At the r²SCAN level, Al2Cl5F (No. 139) shows an E_form of -1.78 eV per atom. According to PET-OMAD-S (machine-learned potential), a neutral silicon antisite on the titanium site (site 2 of 3) in niobium titanium silicide NbTi3Si4 (No. 47) (32-atom supercell, elemental reference states) has an E_form of 1.17 eV. At the LDA level, a two-dimensional (2D) nanosheet of MoSTe (No. 160) (1-layer-thick film) shows a cleavage energy Ecl of 0.33 J m⁻². According to r²SCAN, a two-dimensional (2D) nanosheet of Al2GaSe2S has a calculated band-gap energy of 2.44 eV. According to PBE+rVV10L, the (100) surface plane of intermetallic PtNiAl2 (No. 31) (film 6.2 angstroms in thickness) has a work function Φ of 4.75 eV. According to PET-OMAD-S (machine-learned potential), AuCuSn2 (P312) has an E_form of -0.12 eV per atom. At the GGA-PBE level, a neutral Ni vacancy in NiFe (R-3m) (32-atom cell) shows an average outward displacement of the defect's nearest neighbors of -0.023 Å and a maximum atomic displacement in the host lattice of 0.039 Å. According to r²SCAN, the lanthanum nickel germanide LaNi2Ge2 (No. 139) has a DOS near EF (about ±0.4 eV) of 0.711 states/eV per atom.